Simulation summary

| compound | space group | system | theory | remark | result |
|---|---|---|---|---|---|
| Bi3TeSe3 | P2_1/m | - | r2SCAN | - | cell parameter a 9.358 angstrom; b lattice parameter 4.110 angstrom; lattice parameter c 12.00 angstrom; theoretical density 7.133 g/cm^3; mean nearest-neighbour distance 2.903 angstrom; cell angle beta (conventional cell) 91.06 degrees |
| VNb2TaO8 | P2/m | - | PBEsol | - | density of states within about 0.4 eV of the Fermi energy 0.455 states/eV per atom; near-E_F spin polarization 32.68 %; largest local magnetic moment (spin contribution) 1.519 μB |
| NbCo2Te3 | P2_1/m | two-dimensional crystal, thickness 1 layer | rVV10 | - | density of states within about 0.2 eV of the Fermi energy 0.646 states/eV per atom; largest local magnetic moment (spin contribution) 1.307 μB |
| MnFe2Pt8 | C2/m | (0 0 1) slab, 11.8 Å thick layer | LDA | - | work function φ 5.11 eV |
| Co2GaGe | Fm-3m | (1 1 0) slab, 6.1 Å thick layer | PBEsol | - | γ_surf 1.23 J m⁻² |
| SrCaAg | I4mm | - | PBEsol | - | volume per atom 32.4 Å³/atom |
| MgLaPt4Al2 | R-3m | (11-20) surface, 8.6 Å film | PBEsol | - | γ_surf 1.45 J m⁻² |
| V2MoMn | F-43m | (110) surface, 4.2 Å film | N12 | - | density of states within about 0.2 eV of the Fermi energy 1.277 states/eV per atom |
| RaCo2F6 | P-31m | - | HSE06 | - | calculated gap between the highest occupied and lowest unoccupied levels 5.044 eV; largest local magnetic moment (spin contribution) 2.778 μB |
| Sn2Ge7Si3 | Cm | Al(Sn) defect (next to 3 Ge and 1 Si), on 1 of 6 sublattice sites | PBEsol | - | energy of substitution -0.12 eV |
| PdSn6Bi2 | P31m | neutral Bi interstitial, 27-atom cell | OFR2 | - | density of states within about 0.4 eV of the Fermi energy 0.474 states/eV per atom |
| Ti2Pt6Cu3Ag | Cm | - | rVV10 | doubtful: it includes the strain energy of another functional's geometry | E_f -0.46 eV atom⁻¹ |